HSE06 hybrid DFT run on Co4 Ga1 Y4(010) surface [C2/m], 6.0 Å thin film finished: magnetic moment = 0.49 μ_B/atom
HSE06 hybrid DFT run on Hf2CrSi2 [P4/mbm], (100) surface, 16.0 Å film finished: magnetic moment = 0.49 μ_B/atom
GGA-PBEsol run on Co1 Rh2 Ru1 [R-3m] finished: magnetic moment = 0.46 μ_B/atom
r2SCAN meta-GGA run on Co10 Mn8 Ni1 Pd1 [I4/mmm] finished: magnetic moment = 2.02 μ_B/atom
HSE06 hybrid DFT run on Ga1 Mn2 W1(110) surface [Fm-3m], 6.2 Å thin film (remark: doubtful: the cells may be in different spin or electronic states, so their differences needn't come from the stated change) finished: magnetic moment = 1.52 μ_B/atom
GGA-PBEsol run on Fe1 O3 Sr2 [Immm] finished: magnetic moment = 0.42 μ_B/atom
r2SCAN meta-GGA run on TaMn2B4 [Immm], (010) surface, 4.7 Å film finished: magnetic moment = 0.59 μ_B/atom
r2SCAN meta-GGA run on Ni5 Pd1(10-10) surface [P-3m1], 4.4 Å thin film finished: magnetic moment = 0.79 μ_B/atom
r2SCAN+rVV10 run on Mn1 Mo1 O6 Te1 [P2_12_12] (remark: not the ground state) finished: magnetic moment = 0.56 μ_B/atom
HSE06 hybrid DFT run on Ba2 Li1 O6 Ru1(110) surface [Fm-3m], 8.5 Å thin film finished: magnetic moment = 0.10 μ_B/atom
rVV10 run on S3 Se5 Sn2 V2 [Cm], isolated sheet, layer number N = 1 finished: magnetic moment = 0.13 μ_B/atom
GGA-PBEsol run on Rb2MnI6 [Fm-3m] finished: magnetic moment = 0.34 μ_B/atom
GGA-PBEsol run on Ag3 Co1 Zr4 [P4/mmm] finished: magnetic moment = 0.10 μ_B/atom
GGA-PBEsol run on Mn1 N3 Sr3(0001) surface [P6_3/m], 5.2 Å thin film finished: magnetic moment = 0.14 μ_B/atom
HSE06 hybrid DFT run on Co3 Ni1 Rh2(11-20) surface [P3m1], 6.4 Å thin film finished: magnetic moment = 1.57 μ_B/atom
GGA-PBEsol run on HoAgTe2 [P-421m], (100) surface, 3.5 Å film finished: magnetic moment = 0.94 μ_B/atom
vdW-DF2 run on Gd2 O7 Si2(010) surface [P2_1/c], 16.5 Å thin film finished: magnetic moment = 1.27 μ_B/atom
HISS run on Co3 Fe1 Y2 [P6_3/mmc] finished: magnetic moment = 0.94 μ_B/atom
r2SCAN meta-GGA run on Ca1 Ir2 O6(11-20) surface [P-31m], 10.5 Å thin film finished: magnetic moment = 0.23 μ_B/atom
r2SCAN meta-GGA run on Cr1 Cu3 Pd3(0001) surface [P6_3/m], 8.8 Å thin film (remark: not the ground state) finished: magnetic moment = 0.61 μ_B/atom
DFT-LDA run on Fe1 Mn1 Pt1 Ti1(110) surface [F-43m], 8.5 Å thin film finished: magnetic moment = 1.04 μ_B/atom
rSCAN run on Co2 Fe3 Mn1 [P-3m1] finished: magnetic moment = 2.52 μ_B/atom
GGA-PBEsol run on Co1 Cu4 Pt3 [C2] (remark: doubtful: it relaxed to a cell whose proportions differ from the given one's by over 8%) finished: magnetic moment = 0.28 μ_B/atom
r2SCAN meta-GGA run on C1 Cr1 Mo1 Si2 Y2(010) surface [Cm], 5.6 Å thin film (remark: doubtful) finished: magnetic moment = 0.19 μ_B/atom
HSE06 hybrid DFT run on Fe4PdNi5 [Pmmm] finished: magnetic moment = 1.64 μ_B/atom
r2SCAN+rVV10 run on Hf3 Ir2 Mn1(110) surface [P4/mmm], 9.2 Å thin film finished: magnetic moment = 0.29 μ_B/atom
HISS run on Co1 Fe1 Ga1 Rh1(110) surface [F-43m], 8.2 Å thin film (remark: doubtful: the cells may be in different spin or electronic states, so their differences needn't come from the stated change) finished: magnetic moment = 1.36 μ_B/atom
GGA-PBEsol run on Ni1 O2 Pr1 [P4/mmm] finished: magnetic moment = 0.47 μ_B/atom
HISS run on Co2 Mg1 Nb1(110) surface [Fm-3m], 8.4 Å thin film finished: magnetic moment = 0.44 μ_B/atom
HSE06 hybrid DFT run on B2 Hf2 Mn1(101) surface [P4/mbm], 7.3 Å thin film finished: magnetic moment = 0.39 μ_B/atom
GGA-PBEsol run on Fe4 Pd5(100) surface [I4/mmm], 8.0 Å thin film finished: magnetic moment = 1.50 μ_B/atom
AM05 run on Mn1 Pd10(100) surface [C2/m], 13.4 Å thin film finished: magnetic moment = 0.50 μ_B/atom